Simulation summary

According to r2SCAN+D3(BJ), the (100) surface of YAu2Al2 [I4/mmm] (6.1 Å film) has a work function φ of 4.08 eV.
At the r²SCAN level, the (100) facet of RhAg2Zn5 [I4/mmm, no. 139] (t_film = 5.9 Å) shows a work function φ of 4.35 eV.
According to GGA-PBEsol, an antimony substitutional on bismuth (Sb_Bi) in a sheet of Pd5BiSe2 (substituted fraction x = 1/4) has a work function φ of 4.69 eV.
According to HSE, the (11-20) facet of La2PtAl [R3m, no. 160] (t_film = 13.6 Å) has a work function φ of 3.25 eV.
According to GAM, a sheet of MoReS4 [C2/m] (1 layer) has a work function φ of 5.72 eV.
At the HSE03 level, a (10-10) film of Sc6MnAs2 (thickness ≈ 12 Å, indices referred to the ordered cell, Ti substituted for the outermost Sc) (remark: doubtful) shows a work function φ of 3.42 eV.
According to AM05, the (11-20) surface of PtCuAl3 [P3m1] (4.2 Å film) has a work function φ of 4.43 eV.
At the LDA level, a sheet of ZrSnS2Se2 [C2/m, no. 12] (2 layers thick) (remark: doubtful) shows a work function φ of 6.39 eV.
At the HSE level, a (001) film of Nb3WMo2 (slab thickness ca. 14 Å, Miller indices {110} in the underlying cubic lattice, Ta substitution at the outermost Mo positions) shows a work function φ of 4.79 eV.
According to r2SCAN+D3(BJ)-ATM, a neutral bromine vacancy (V_Br) (4-fold site) in a sheet of Y2OBr2 (20-atom simulation cell) (remark: doubtful) has a work function φ of 3.81 eV.
At the GGA-PBEsol level, the (100) facet of LaYBi [P4/nmm, no. 129] (t_film = 9.2 Å) shows a work function φ of 3.18 eV.
At the GGA-PBEsol level, a (010) film of Ru3Ga2Al (slab thickness ca. 13 Å, Miller indices {110} in the underlying cubic lattice, In substitution at the outermost Ga positions) shows a work function φ of 4.45 eV.